First-principles data

ThRuSi$_3$ in I4mm by r2SCAN meta-GGA => unit-cell edge length a 4.228 angstrom, c lattice constant 9.903 angstrom
TiV3C2P2 in P3m1 by r2SCAN meta-GGA => near-Fermi-level density of states (DOS, window half-width ≈ 0.2 eV) 0.358 states/eV per atom
Co$_2$PtNi in I4/mmm by r2SCAN+rVV10 => total magnetic moment per atom 1.26 Bohr magnetons per atom
ScHf$_3$Pt$_2$, film, in (110) orientation,, ~8 Å thick, indexed on the ordered crystal's axes, outermost Sc replaced by Y by rev-vdW-DF2 => near-Fermi-level density of states (DOS, window half-width ≈ 0.2 eV) 0.928 states/eV per atom